formula  case  method  remark  result
O segregant at the N-terminated Rh(111)/WC-type TaN(0001) coincidence interface  minimum-energy interstitial site, 1 solute atom/1.00 nm², supercell matching 16:13 surface cells, rotation θ = 13.9°, ε(TaN) = 1.5%, 1.5%  r2SCAN  not checked against measurements; an idealized interface, with no sites tried inside the TaN  segregation energy from interstitial solution in bulk rhodium (negative when the solute is bound) -0.27 eV
oxygen at the coincidence-lattice interface between the (111) face of Rh and the (001) face of TiN  1.00 nm² of interface per solute atom, surface cell ratio 16:11, relative rotation 4.3°, residual TiN strain 2.4% / -0.8%  PBEsol  not checked against measurements; an idealized interface, with no sites tried inside the TiN  segregation energy at the most stable site, relative to an interstitial site in bulk Rh (negative = favorable segregation) -2.08 eV